{"formula": "rhombohedral ScInN2", "sg": "R3m, rhombohedral", "case": "(0001) biaxial strain, ε_∥ = -1.5%, ε_⊥ = 0", "xc": "PET-MAD-S 1.6+D3(BJ) (machine-learned potential)", "remark": "without LO-TO splitting", "highest-frequency Γ mode without LO–TO splitting [cm-1]": 607}
{"formula": "monoclinic CsKSn2O3", "sg": "C2, monoclinic", "xc": "PBEsol", "formation enthalpy [eV per atom]": -1.46}
{"formula": "tetragonal In2GaAl2P5", "sg": "I-4m2, tetragonal", "case": "+2.25% shear deformation between [110] and [001]", "xc": "RS-DDH", "calculated electronic band gap [eV]": 2.14}
{"formula": "cubic SiC2N4", "sg": "Pn-3m, cubic", "xc": "TPSSh", "calculated min. direct gap [eV]": 5.265}
{"formula": "trigonal TiReSeTe3", "sg": "P3m1, trigonal", "case": "lattice parameters set to TiZrSeTe3 values", "xc": "LDA", "calculated electronic band gap [eV]": 0.00}
{"formula": "LuH2S2Cl", "sg": "P21/m", "xc": "PBEsol", "lowest ω_opt(Γ) (< 0 if imaginary) [cm-1]": 63.53, "average ε_∞": 4.629, "n_∞ (orientational average)": 2.152}
{"formula": "monoclinic NbP4", "sg": "C2/c, monoclinic", "xc": "HSE06", "cell volume per atom [Å³/atom]": 17.1}
{"formula": "tetragonal PdPt5Fe2", "sg": "I4/mmm, tetragonal", "xc": "PBEsol", "remark": "not the ground state", "lowest ω_opt(Γ) (< 0 if imaginary) [cm-1]": 56.79}
{"formula": "orthorhombic SnPbGe2", "sg": "Pmc21, orthorhombic", "case": "(001) biaxial strain, ε_∥ = +1.6%, ε_⊥ = 0", "xc": "AM05+SOC", "density of states N(E) averaged over approximately E_F ± 0.2 eV [states/eV per atom]": 0.097}
{"formula": "orthorhombic MgNiZn", "sg": "Imma, orthorhombic", "xc": "optB86b-vdW", "density of states N(E) averaged over approximately E_F ± 0.2 eV [states/eV per atom]": 0.433}
{"formula": "hexagonal ScMg3", "sg": "P63/mmc, hexagonal", "xc": "AM05", "density of states N(E) averaged over approximately E_F ± 0.2 eV [states/eV per atom]": 0.932}
{"formula": "AlNbO4", "sg": "F-43m", "xc": "SCAN", "remark": "doubtful: it includes the strain energy of another functional's geometry", "formation enthalpy [eV per atom]": -3.07}